Sb4As2SeS2 (P1, triclinic), P1 order; r2SCAN (remark: doubtful: it includes the strain energy of another functional's geometry); energy relative to the ordered C2/m structure: -4.229 meV/atom
ZrSeTe (C2, monoclinic); PET-MAD-S 1.6 (machine-learned potential) (remark: doubtful: it includes the strain energy of another functional's geometry); energy relative to the ordered C2/m structure: 6.313 meV/atom
PbMgSe2 (P4/mmm, tetragonal), P-1 order with 67% unlike pairs; HSE06 (remark: doubtful: it includes the strain energy of another functional's geometry); energy relative to the ordered C2/m structure: 90.77 meV/atom
Hf3PtSe8 (P1), P1 order; BEEF-vdW (remark: doubtful: it includes the strain energy of another functional's geometry); energy relative to the ordered C2/m structure: 22.23 meV/atom
Hf2ZrSnS8 (P1), P1 order; PBE0 (remark: doubtful: it includes the strain energy of another functional's geometry); energy relative to the ordered C2/m structure: 1.179 meV/atom
HfPtSe4 (P1, triclinic), Cm order with 67% unlike pairs; LDA (remark: doubtful: it includes the strain energy of another functional's geometry); energy relative to the ordered C2/m structure: 20.92 meV/atom
ordered Sn0.5Ge0.5Se (Pmmm, orthorhombic); r2SCAN; energy relative to the ordered C2/m structure: 24.01 meV/atom
TaNbCN (C2, monoclinic); MS-PBEl (remark: doubtful: it includes the strain energy of another functional's geometry); energy relative to the ordered C2/m structure: -0.130 meV/atom
VCrB2 (Pm, monoclinic); LDA (remark: doubtful: it includes the strain energy of another functional's geometry); energy relative to the ordered C2/m structure: -4.131 meV/atom
IrSnTe4 (C2, monoclinic); HISS (remark: doubtful: it includes the strain energy of another functional's geometry); energy relative to the ordered C2/m structure: 7.932 meV/atom
Zr2VCo2Cu (P-1, triclinic); PET-OMat-S (machine-learned potential); energy relative to the ordered C2/m structure: 0.122 meV/atom
Sc2InGa2N5 (P-1, triclinic), P-1 order with 44% unlike pairs; PBEsol; energy relative to the ordered C2/m structure: -1.771 meV/atom